{"compound": "LaGdO2S", "space_group": "P3m1", "system": "-1.5% uniaxial strain along [11-20]", "method": "DFT-PBE", "lattice constant a [Å]": 3.972, "lattice constant c [Å]": 6.845, "density [g/cm³]": 6.461, "mean distance to the nearest neighbour [Å]": 2.461, "shortest distance from La to its first shell of neighbours [Å]": 2.378, "longest distance from La to its first shell of neighbours [Å]": 2.437}
{"compound": "Nb3RuCN2", "space_group": "I4mm", "system": "at 6 GPa", "method": "DFT-r2SCAN", "lattice constant a [Å]": 4.355, "lattice constant c [Å]": 8.527, "density [g/cm³]": 8.622, "mean distance to the nearest neighbour [Å]": 2.142, "shortest distance from N to its first shell of neighbours [Å]": 2.115, "longest distance from N to its first shell of neighbours [Å]": 2.184}
{"compound": "CoNiCu", "space_group": "I4mm", "system": "+1% uniaxial strain along [110]", "method": "DFT-PBEsol", "lattice constant a [Å]": 2.473, "lattice constant c [Å]": 10.53, "density [g/cm³]": 9.340, "mean distance to the nearest neighbour [Å]": 2.425, "shortest distance from Cu to its first shell of neighbours [Å]": 2.473, "longest distance from Cu to its first shell of neighbours [Å]": 2.525}
{"compound": "Sr2ZrTiO6", "space_group": "Fm-3m", "system": "+2% biaxial strain in the (111) plane", "method": "DFT-r2SCAN", "lattice constant a [Å]": 8.128, "density [g/cm³]": 5.079, "mean distance to the nearest neighbour [Å]": 2.153, "shortest distance from O to its first shell of neighbours [Å]": 1.973, "longest distance from O to its first shell of neighbours [Å]": 2.091, "strain normal to the (111) plane [%]": -1.427}
{"compound": "Ba", "space_group": "Fm-3m", "method": "DFT-PBE", "lattice constant a [Å]": 6.360, "density [g/cm³]": 3.546, "mean distance to the nearest neighbour [Å]": 4.497, "experiment": "Ba (bcc, Im-3m): density 3.6 g/cm³"}
{"compound": "KLaTi2O6", "space_group": "Amm2", "system": "-2% biaxial strain in the (001) plane", "method": "DFT-PBEsol", "lattice constant a [Å]": 7.645, "lattice constant b [Å]": 5.385, "lattice constant c [Å]": 5.576, "density [g/cm³]": 5.349, "mean distance to the nearest neighbour [Å]": 2.052, "shortest distance from O to its first shell of neighbours [Å]": 1.867}
{"compound": "CdZn3Se3Te", "space_group": "Cm", "system": "-2.4% uniaxial strain along [010]", "method": "DFT-PBEsol", "lattice constant a [Å]": 15.49, "lattice constant b [Å]": 4.019, "lattice constant c [Å]": 7.231, "density [g/cm³]": 5.610, "mean distance to the nearest neighbour [Å]": 2.494, "shortest distance from Se to its first shell of neighbours [Å]": 2.450}
{"compound": "ZrGeSi2O8", "space_group": "C2/m", "method": "DFT-r2SCAN", "lattice constant a [Å]": 8.772, "lattice constant b [Å]": 5.807, "lattice constant c [Å]": 4.425, "density [g/cm³]": 5.130, "mean distance to the nearest neighbour [Å]": 1.824, "β of the conventional cell [°]": 91.80}